Simulation summary

The reaction Hf* + 4 F* + pyridine(g) → Hf vacancy + HfF4(py)(g) (py = pyridine) at a top Hf atom (originally bonded to 6 F; already out on the surface, 6.3 Å from its lattice site) on fluorinated (1̄11)-oriented slab of monoclinic HfO₂ with 18.3 × 10¹⁴ fluorine atoms per cm² (rebuilt surface geometry, in-plane cell area 1.31 nm²) was studied in rev-vdW-DF2//r²SCAN+rVV10 (remark: not checked against measurements; the surface has many rebuilt forms, and lower ones may exist; the surface is metastable, as it has a lower form), where its net reaction energy per atom removed equals 0.96 eV.